DFT results

When GeBiSbTe4 (#11) is calculated with HSE06 (remark: doubtful: it includes the strain energy of another functional's geometry), the alloy formation enthalpy from the R-3m parent compounds GeBi2Te4 and GeSb2Te4 is -0.922 meV/atom.